* Fe₇Pt [P4/mmm, no. 123]: OFR2 calculated energy band gap 0.00 eV
* LaFeSn₂ [Cmcm, no. 63]: MS-PBEl calculated energy band gap 0.00 eV
* Rh₂Zn₃Pt₃ [C222, no. 21]: DFT-LDA calculated energy band gap 0.00 eV
* MgZn3STe3 [Amm2], -1% uniaxial strain along [100]: HSE06 hybrid DFT calculated energy band gap 1.36 eV
* Sb2TeO6 [Ccce]: DFT (PBEsol) calculated energy band gap 0.77 eV
* ScInPbI₆ [P312, no. 149]: DSH calculated energy band gap 3.23 eV
* ScCr₂AlO₆ [R3, no. 146], uniaxial strain ε = +1.6% along [0001]: HSE06 hybrid DFT calculated energy band gap 4.40 eV
* AuAlSe₂ [I-42d, no. 122]: M05 calculated energy band gap 2.40 eV
* Sc₃SiS₂ [Immm, no. 71], -0.5% isotropic strain within the (001) plane: HSE06 hybrid DFT calculated energy band gap 0.00 eV
* AgNbO₃ [R-3, no. 148]: HSE06 hybrid DFT calculated energy band gap 3.87 eV; vs observed: AgNbO3 (phase not stated): band gap = 2.7 eV
* CaAg₆Ge₂ [P4/mmm, no. 123], +2% biaxial strain parallel to (001), zero out-of-plane strain: DFT (PBEsol) calculated energy band gap 0.00 eV
* thortveitite-type In₂Ge₂O₇, -2.4% isotropic strain within the (100) plane: HSE06 hybrid DFT calculated energy band gap 4.01 eV; vs observed: unstrained In2Ge2O7 (C2/m): band gap = 4.43 eV
* Sc₂GaZn [Fm-3m, no. 225]: DFT-LDA calculated energy band gap 0.00 eV
* AuPTe₂ [Pm, no. 6]: HSE06+D3(BJ) calculated energy band gap 0.00 eV
* BaMn₂PBi [I4mm, no. 107]: HSE06 hybrid DFT (remark: not the ground state) calculated energy band gap 0.00 eV
* alpha-Mg₂C₃, pressure: 12 GPa: B3LYP calculated energy band gap 2.87 eV
* Ba₄Zr₃Se₁₀ [I4/mmm, no. 139]: PBE0+SOC calculated energy band gap 1.27 eV
* CoIn₆ [P4/mmm, no. 123], uniaxial strain ε = -2% along [100]: HSE06 hybrid DFT calculated energy band gap 0.00 eV
* FeNiAl₂ [P4/mmm, no. 123]: HSE06 hybrid DFT calculated energy band gap 0.00 eV
* InGa₃BP₅ [R3m, no. 160], -0.75% isotropic strain within the (11-20) plane: HSE06 hybrid DFT calculated energy band gap 0.93 eV
* TaMo [Pm-3m, no. 221], at the lattice parameters of MoW: GW (G0W0@PBEsol) calculated energy band gap 0.00 eV
* CoNi₃ [I4/mmm, no. 139]: MS-PBEl calculated energy band gap 0.00 eV
* TiCoP [F-43m, no. 216]: HSE06 hybrid DFT calculated energy band gap 2.06 eV
* PdAuAl2 [P-3m1], on the lattice of PdAuIn2: r2SCAN meta-GGA calculated energy band gap 0.00 eV
* MgZn4S2Se3 [R3m]: evGW0@PBEsol calculated energy band gap 2.87 eV
* Ga₄Al₂As₃Sb₃ [P3m1, no. 156], -1.5% isotropic strain within the (0001) plane: N12-SX calculated energy band gap 0.52 eV
* MgCdS2 [P-4m2]: HSE06 hybrid DFT calculated energy band gap 3.14 eV
* KNiO₆I [P312, no. 149], uniaxial strain ε = -1.2% along [0001]: HSE06 hybrid DFT calculated energy band gap 3.25 eV
* MoCl₆ [P-31m, no. 162], pressure: 0.5 GPa: RS-DDH calculated energy band gap 2.13 eV
* MgV₅O₁₂ [C2, no. 5], uniaxial strain ε = +1% along [100]: r2SCAN+rVV10 (remark: doubtful: the result may owe much to the strain of another method's geometry) calculated energy band gap 0.40 eV
* TiNb2WCo2 [I4mm], +3% biaxial strain in the (001) plane, other dimensions held: HISS calculated energy band gap 0.00 eV
* TaW₇ [Immm, no. 71]: AM05 calculated energy band gap 0.00 eV